monoclinic HfO2 [P21/c], Mg on Hf's site next to Ti on Hf's site, charge -1, spin 1/2, about C1 symmetry, nucleus: O with 3 Hf at 2.05 to 2.19 Å, 2.61 Å from the atom with the most spin by r²SCAN on HSE06 geometries (remark: this charge is never the stable one) → N↑ − N↓ in the atom's Voronoi cell 0.086 electrons
4H-SiC, rhodium on the silicon site (Rh_Si), 4H polytype, charge -1, spin 1, on the hexagonal site of Si, about Cs symmetry, nucleus: Rh with 4 C at 2.01 to 2.08 Å, part of the defect and with the most spin by PBEsol on HSE06 geometries (remark: the ground state is unsure) → N↑ − N↓ in the atom's Voronoi cell 0.730 electrons